{"compound": "Cu₂InAlO₄", "space_group": "P-3m1", "system": "neutral Al on the In site (Al_In), simulation box of 32 atoms", "method": "PBEsol", "average displacement of first-nearest-neighbor atoms away from the defect site [angstrom]": -0.194, "maximum host-atom displacement [angstrom]": 0.195}
{"compound": "TiOF", "space_group": "R-3m", "method": "PBE", "calculated bandgap energy [eV]": 0.0}
{"compound": "Au₂In₃Sn", "space_group": "R3m", "system": "neutral Au on the In site (Au_In) (site 1 of 3), simulation box of 24 atoms", "method": "PBE+D3", "density of states within about 0.4 eV of the Fermi energy [states/eV per atom]": 0.337}
{"compound": "Li₃PS₄", "space_group": "I-42m", "system": "(100) facet, 8.3 Å thick", "method": "PBE0@PBE", "E_vac − E_CBM [eV]": 2.9}
{"compound": "VCrBr6", "system": "sheet", "method": "PET-OMat-S (machine-learned potential)", "formation energy [eV per atom]": -1.0}
{"compound": "HfZr₃O₈", "space_group": "P1", "method": "PBE", "m_h* (harmonic average over directions) [mₑ]": 1.892, "ΔE_mix vs. Pca21 HfO₂ and Pca21 ZrO₂ [meV atom⁻¹]": 0.368}
{"compound": "WMoS4", "space_group": "Pmma", "system": "sheet, 1 layer", "method": "LDA", "E_vac − E_CBM [eV]": 4.3}
{"compound": "WSiC₂", "space_group": "P3m1", "system": "Cr dopant on a W site (Cr_W) (site 1 of 2), 1 of 8 replaced", "method": "PBEsol", "density of states within about 0.4 eV of the Fermi energy [states/eV per atom]": 0.346, "spin polarization ratio near the Fermi energy [%]": 3.42, "total spin moment per cell [μB]": 1.256, "highest spin moment of any atom [μB]": 0.957}
{"compound": "HfTiS4", "space_group": "P2/m", "system": "sheet, 2 layers", "method": "LDA", "E_vac − E_CBM [eV]": 5.9}
{"compound": "YSc2AlN4", "space_group": "Pmmm", "method": "LDA", "calculated occupied-unoccupied gap [eV]": 0.075}
{"compound": "Ge3H", "system": "sheet, with F for the outermost H", "method": "PBEsol", "E_vac − E_CBM [eV]": 6.9}
{"compound": "RhPtO4", "space_group": "P3m1", "system": "P substituting for O (site 2 of 4), 1 in 16", "method": "r²SCAN", "density of states within about 0.4 eV of the Fermi energy [states/eV per atom]": 0.498}
{"compound": "In5As2Sb3", "space_group": "I-4m2", "system": "(100) surface, 9.2 Å film", "method": "LAK", "E_vac − E_CBM [eV]": 3.9}
{"compound": "MgSn₂Br₆", "space_group": "P-31m", "method": "PBEsol", "CBM effective mass [mₑ]": 0.33}
{"compound": "InGa₅P₃As₃", "space_group": "P31m", "system": "(10-10) facet, 6.0 Å thick", "method": "r²SCAN", "remark": "doubtful: it includes the strain energy of another functional's geometry", "surface energy per unit area [J m-2]": 0.7}
{"compound": "PbMoO4", "space_group": "C2/c", "system": "neutral O vacancy, 24-atom cell", "method": "PBEsol", "average displacement of first-nearest-neighbor atoms away from the defect site [angstrom]": 0.180, "maximum host-atom displacement [angstrom]": 0.819}